Calculated properties

At the HSE03 level, Mn2LaGe2N (#65) shows a density of states within about 0.4 eV of the Fermi level of 0.419 states/eV per atom and a largest spin moment on one atom of 3.775 μB. At the PET-OMat-S (machine-learned potential) level, Sn2Pb2SSe3 (#25) (-0.75% uniaxial strain along [010]) shows a lowest optical phonon at the zone centre (negative if imaginary) of -84.99 cm⁻¹. At the DFT-HSE06 level, Zr3Hf2NbN6 (P3m1) (on the lattice of Zr3Ti2NbN6) shows a theoretical band gap of 0.00 eV. According to MACE-MPA-0 (machine-learned potential), ZnLaAsN (#160) (remark: doubtful: it relaxed to a cell whose proportions differ from the given one's by over 8%; without LO-TO splitting) has a highest zone-center phonon frequency of 494 cm-1. At the r2SCAN+D3(BJ) level, GaInScY (#216) shows a density of states within about 0.2 eV of the Fermi level of 0.482 states/eV per atom and a mean Fermi velocity of 4.119 10⁵ m/s. At the DFT-r2SCAN level, Hg4S3Se (#139) (remark: without LO-TO splitting) shows a highest zone-center phonon frequency of 237 cm-1. According to MS-PBEl, AlScN2 (#129) has a formation energy of -1.45 eV/atom. At the DFT-r2SCAN level, Ru2SrGeAs (#107) (+1% biaxial strain in the (001) plane) (remark: without LO-TO splitting) shows a highest zone-center phonon frequency of 272 cm-1. At the DFT (LDA) level, NaBeSb (P63/mmc) shows a static dielectric constant of 14.9. According to DFT-PBEsol, Ga4ZnP4S (#160) (+0.5% biaxial strain in the (11-20) plane) (remark: without LO-TO splitting) has a highest zone-center phonon frequency of 375 cm-1. At the DD-RSH-CAM+SOC level, calcium metaantimonate (#12) (on the lattice of CaV2O6) shows a theoretical smallest direct gap of 4.968 eV. At the DFT-r2SCAN level, SnCd3S3Se (#160) (remark: doubtful: so small a gap may close between the k-points) shows a theoretical band gap of 0.09 eV. According to SevenNet-0 (machine-learned potential), Sc4ZrN4 (I4/m) has a lowest optical phonon at the zone centre (negative if imaginary) of 155.5 cm⁻¹. According to HSE06+D3, Cu2GeCl6 (#148) has a theoretical band gap of 2.10 eV. According to MACE-MPA-0 (machine-learned potential), SrMg2Zr2O7 (Imm2) has a volume of 13.4 Å³/atom. According to DFT-PBEsol, Ti2ZrWN4 (#25) has a volume of 10.0 Å³/atom. According to SevenNet-l3i5 (machine-learned potential), CuLi2 (#139) (on the lattice of Ag2Cu) (remark: without LO-TO splitting) has a highest zone-center phonon frequency of 254 cm-1. At the DFT-r2SCAN level, AlLuMgO4 (#74) (-1% uniaxial strain along [010]) shows a longest distance from Al to its first shell of neighbours of 2.007 Å and a mean transverse strain of 0.258 %. According to DFT-PBEsol, Al2CuCo (#123) has a net magnetic moment of 0.05 μB/atom. At the HSE06+BSE level, barium magnesium fluoride (#36) shows a binding energy of the lowest direct exciton of 1.336 eV, an energy of the lowest bright exciton of 8.034 eV and a refractive index at 589 nm with excitons of 1.539. When it is measured, the refractive index is 1.4724 (at 589 nm, greatest principal value). At the DFT (LDA) level, Al4Y3Ge2 (#189) shows a formation energy of -0.67 eV/atom. At the DFT-HSE06 level, IrNiSc2 (#65) shows a volume of 16.2 Å³/atom. According to SevenNet-l3i5 (machine-learned potential), L21 SnFe2Ti (remark: without LO-TO splitting) has a highest zone-center phonon frequency of 218 cm-1. According to ωB97X, CsKMg2P2 (P4mm) has a theoretical smallest direct gap of 6.377 eV.